First-principles data

Compound & Symmetry & Case & Method & Result \\
\hline
LiCrO2 & C2/m & +1.5% biaxial strain in the (001) plane, other dimensions held & GGA-PBEsol & mean nearest-neighbour distance 2.017 Å; shortest O–X distance (X in the first shell) 1.994 Å; d_max from O to its first coordination shell 2.148 Å \\
Ta3Ru4Cu & Pmmm & +2% uniaxial strain along [001], other dimensions held & r²SCAN & mean nearest-neighbour distance 2.646 Å; shortest Ta–X distance (X in the first shell) 2.580 Å; d_max from Ta to its first coordination shell 3.232 Å \\
AuCl3 & P2_1/c & +1.5% shear strain between [001] and [010] & r2SCAN+D3(BJ) & mean nearest-neighbour distance 2.283 Å; shortest Au–X distance (X in the first shell) 2.257 Å; d_max from Au to its first coordination shell 2.356 Å \\
UCd2O5 & C2/c & +3% biaxial strain in the (001) plane, other dimensions held & r²SCAN & mean nearest-neighbour distance 2.110 Å \\